1. PbZnNCl in P3m1: HSE06@PBE calculated E_gap 2.07 eV
2. ideal β-cristobalite silicon(IV) oxide: LDA calculated E_gap 5.93 eV [lab value: SiO2 (phase not stated): band gap 9.0 eV (300 K)]